## Au2SbF8 (space group C2/m)
r²SCAN+rVV10 results
enthalpy of formation: -1.70 eV atom⁻¹

## KNdSiS4 (space group P21)
r²SCAN+rVV10 results
enthalpy of formation: -1.66 eV atom⁻¹

## YNiP (space group P63/mmc)
r2SCAN results
enthalpy of formation: -1.33 eV atom⁻¹

## Ag5BiF8 (space group I-4m2)
r2SCAN results
enthalpy of formation: -1.57 eV atom⁻¹

## Ba2LaInTe5 (space group Cmc21)
r²SCAN+rVV10 results
enthalpy of formation: -1.61 eV atom⁻¹

## Ti5C4O (space group R-3m)
r2SCAN results
enthalpy of formation: -1.37 eV atom⁻¹

## PrMnGeO5 (space group P-1)
r²SCAN+U results
enthalpy of formation: -2.60 eV atom⁻¹

## tantalum(IV) selenide (space group P-6m2)
r²SCAN+rVV10 results
enthalpy of formation: -0.94 eV atom⁻¹

## Ba3SrO4 (space group Cmmm)
r2SCAN results
enthalpy of formation: -2.79 eV atom⁻¹

## zirconyl sulphate (space group Pnma)
r2SCAN results
enthalpy of formation: -2.40 eV atom⁻¹

## Sr4MnTaO8 (space group Cmmm)
r²SCAN+U results
enthalpy of formation: -3.10 eV atom⁻¹

## tantalum(IV) oxide (space group I41/a)
r2SCAN results
enthalpy of formation: -2.85 eV atom⁻¹

## Sr2ZnSbAs (space group Cmc21)
r²SCAN+rVV10 results
enthalpy of formation: -1.08 eV atom⁻¹

## Sc10In3Te3 (space group P-62m)
r2SCAN results
enthalpy of formation: -0.74 eV atom⁻¹

## LaEr3S6 (space group P21/m)
r2SCAN results
enthalpy of formation: -2.46 eV atom⁻¹

## NdNiC2 (space group Amm2)
r2SCAN results
enthalpy of formation: -0.36 eV atom⁻¹

## Ag7Zr6F31 (space group R-3)
r2SCAN results
enthalpy of formation: -3.16 eV atom⁻¹

## MnAlCr4S8 (space group F-43m)
r2SCAN results
enthalpy of formation: -1.09 eV atom⁻¹

## Ag2CdGeTeSe3 (space group Cm)
r²SCAN+rVV10 results
enthalpy of formation: -0.29 eV atom⁻¹

## Mg2Al3CrS8 (space group R-3m)
r2SCAN results
enthalpy of formation: -1.35 eV atom⁻¹

## arsenious sulfide (space group Pnma)
r²SCAN+rVV10 results
enthalpy of formation: -0.13 eV atom⁻¹
experimental value: As2S3 (amorphous): formation enthalpy -66.9 kJ/mol (298.15 K)

## Ba5Ir2O10 (space group C2221)
r2SCAN results
enthalpy of formation: -2.19 eV atom⁻¹

## VP2S6 (space group P1)
r²SCAN+rVV10 results
enthalpy of formation: -0.50 eV atom⁻¹

## RbBiO2 (space group C2/c)
r2SCAN results
enthalpy of formation: -1.47 eV atom⁻¹